| Crystal | Symmetry | expt. | Functional | Result |
|---|---|---|---|---|
| BaCa2Ru2O7 | Cmc21 | - | r²SCAN+rVV10 | crystallographic density Dx 5.80 g/cm^3; formation energy ΔEcp relative to the most competing phases 53 meV atom⁻¹; atomization energy per atom 5.61 eV atom⁻¹; DOS at the Fermi level 0.21 per eV per atom |
| Ba3PtZrSe3S3 | Cc | - | r²SCAN | crystallographic density Dx 5.53 g/cm^3; formation energy ΔEcp relative to the most competing phases 67 meV atom⁻¹; atomization energy per atom 4.95 eV atom⁻¹ |
| chalcopyrite copper aluminum disulfide | - | density = 3.47 g/cm³ (chalcopyrite) | r²SCAN | crystallographic density Dx 3.50 g/cm^3; atomization energy per atom 4.32 eV atom⁻¹ |
| Zr3Os3SiP2 | P-62m | - | GGA-PBEsol | crystallographic density Dx 11.30 g/cm^3; DOS at the Fermi level 0.48 per eV per atom |